Computed values

Task: estimate the HSE06 result for Be on Ga's site next to interstitial H in beta-Ga2O3 [C2/m] (charge +1, spin 1/2, on the Ga site with 4 O at a mean 1.84 Å, about C1 symmetry, nucleus: Ga with 4 O at 1.82 to 1.87 Å, 3.36 Å from the atom with the most spin) (remark: the isotropic part lacks core polarization).
Answer: smallest-magnitude principal value of the ⁶⁹Ga hyperfine tensor -25.3 MHz, ⁶⁹Ga principal hyperfine coupling constant (second largest in magnitude) -26.2 MHz and largest-magnitude principal value of the ⁶⁹Ga hyperfine tensor -27.0 MHz

Q: What does HSE06 give for indium replacing gallium complexed with manganese replacing gallium (In_Ga–Mn_Ga) in alpha-GaN (charge -1, spin 5/2, about Cs symmetry, nucleus: Ga with 4 N at 1.89 to 1.96 Å, 3.24 Å from the atom with the most spin, mean of 2 alike) (remark: the isotropic part lacks core polarization)?
A: The smallest-magnitude principal value of the ⁶⁹Ga hyperfine tensor is 9.14 MHz, the ⁶⁹Ga principal hyperfine coupling constant (second largest in magnitude) is 9.88 MHz and the largest-magnitude principal value of the ⁶⁹Ga hyperfine tensor is 11.3 MHz.